First-principles data

r²SCAN predicts that Ag2Sc6CO (Fm-3m) has a reflectivity (450 nm) of 41 %, a reflectivity (550 nm) of 45 %, a reflectivity (633 nm) of 41 % and a reflectivity (650 nm) of 43 %.
r²SCAN gives Pd6SiSb2 (P-62m) an ε1 at 633 nm of -1.3 and an imaginary part of the dielectric function at 633 nm of 28.
r2SCAN+rVV10 predicts that C11H14N2O4S (P21) has a main component Vzz of the EFG tensor at S of 4.71 ×10²¹ V/m², a quadrupole asymmetry parameter for sulfur of 0.54, a S quadrupolar coupling constant CQ (absolute value) of 7.91 MHz and a highest-frequency S NQR line of 4.14 MHz.
r²SCAN gives Pt7Mg3 (C2/m) a formation energy from the elements of -0.7 eV per atom.
r²SCAN predicts that Cu4Pt7Rh (P-3m1) has a partial DOS of Rh 4d states at EF per eV and Rh atom of 1.84, a partial DOS of Pt 5d states at EF per eV and Pt atom of 0.96 and a partial DOS of Cu 3d states at EF per eV and Cu atom of 0.34.
r²SCAN gives CuY5 (P4/mmm) a bulk resistivity times mean free path along the axis where the product is largest of 78.8 ×10⁻¹⁶ Ω m².
r²SCAN predicts that Fe5Zr (P6/mmm) has a magnetic moment of 1.9 μ_B/atom.
r²SCAN gives Sc6O5N (C2/m) a reflectivity (450 nm) of 75 %, a reflectivity (550 nm) of 85 %, a reflectivity (633 nm) of 89 % and a reflectivity (650 nm) of 89 %.
r²SCAN gives ZnRuZrSc (F-43m) a CIELAB lightness L* of 76, an a* (CIELAB colour) of -5, a b* (CIELAB color) of 4 and a C* of 6.
r2SCAN+rVV10 predicts that orthorhombic antiperovskite Ba3SiO has a V/N of 30 Å^3/atom.
GW (G₀W₀@r2SCAN) predicts that BaGeSi3O9 (P-6c2) has a computed band gap of 7.4 eV.
r2SCAN+rVV10 predicts that TiBa2S4 (P21/c) has an electron m* at 10° relative to [101] of 1.4 m₀, an electron m* at 11° relative to [10−1] of 3.0 m₀ and an effective mass of electrons along the crystallographic b axis of 4.8 m₀.
r²SCAN predicts that InRh4Sc3 (R-3m) has an occupation n_5p per In atom of 2.3 and an In 5p-band center vs. EF (occupied states) of -3.51 eV.
r2SCAN+rVV10 predicts that LiTlHg2I6 (R-3) has an iodine 5p band centre (filled states only, valence band top at zero) of -1.59 eV.
r²SCAN predicts that Au4Zr3Ge2 (P-62m) has a position of the reflectivity dip of 690 nm and a reflectance at the dip minimum of 47 %.
r²SCAN gives Cr3AlC2 (P63/mmc) an interband ε2 averaged over 800–2500 nm of 35.
r2SCAN with spin–orbit coupling predicts that CsHSi2O5 (Pnma) has a valence-band spin splitting of 0.00 meV, a spin-splitting parameter α of the valence band of 0.00 eV Å, an energy separation of the spin-split conduction bands of 0.00 meV and a conduction-band spin-splitting constant α of 0.00 eV Å.
r²SCAN gives NiYSb (P63mc) an occupation n_4d per Y atom of 2.3, an Y 4d-band center vs. EF (occupied states) of -3.05 eV, an occupation n_3d per Ni atom of 9.0, a Ni 3d-band center vs. EF (occupied states) of -2.00 eV, an occupation n_5s per Sb atom of 1.5 and a Sb 5s-band center vs. EF (occupied states) of -10.50 eV.
r²SCAN predicts that InAu6O8Cl (Fm-3m) has a volume-normalized absorption cross section of a small nanosphere in water (400–700 nm) of 6.1 μm²/μm³ and a volume-normalized absorption cross section of a small nanosphere in water (700–1350 nm) of 17 μm²/μm³.
r²SCAN predicts that Ba3Co4Ga4 (I-42m) has a bulk resistivity times mean free path along the axis where the product is largest of 67.2 ×10⁻¹⁶ Ω m².
r²SCAN gives SnZnRh2 (P4/mmm) an average Bader charge of Rh of -0.64 e, an average Bader charge of Zn of 0.51 e and an average Bader charge of Sn of 0.76 e.
r²SCAN predicts that Al2CuNi3 (Cmmm) has an unscreened Drude plasma frequency ħω_p of 4.56 eV, a lowest bare plasma energy over all polarisations of 3.35 eV, an energy of the lowest-lying plasmon of 19.08 eV, a plasmonic FOM (−Re ε/Im ε) at 633 nm of 0.46, a percentage of solar radiation absorbed by an opaque slab of 39 % and a luminous transmittance T_lum for a 10 nm thin film of 31 %.
r2SCAN with spin–orbit coupling predicts that C13H14BrNO (P21) has a valence-band spin splitting of 0.00 meV and an energy separation of the spin-split conduction bands of 0.00 meV.
r2SCAN shifted to the HSE06 gap gives K4Cu3(HAsO4)2(AsO4)2 (P21/c) an index of refraction for b-polarized light (589 nm) of 1.69, a 589 nm refractive index along an indicatrix axis inclined at 14° to a of 1.71 and a n (λ = 589 nm, E at 14° to c) of 1.74.